Computed values

Calculations on rhombohedral GePb$_{3}$C$_{3}$Sn (space group R3m, No. 160) with PBEsol yield a formation energy of 1.11 eV/atom.
Calculations on RbLuIn2I6 (space group R3) with HSE06 yield a formation energy of -1.23 eV/atom.